Ga3Al2Sb5 [R3m] by PBEsol+D3 -> cell volume per atom 28.8 Å³ per atom
ScTaB2 [Pmn2_1, orthorhombic] by PET-MAD-S 1.6 (machine-learned potential) -> cell volume per atom 12.0 Å³ per atom